With DFT (PBEsol), we obtain for orthorhombic ThMoB4 in No. 65 a mean density of states in a window of roughly ±0.4 eV centred on EF of 0.340 states/eV per atom.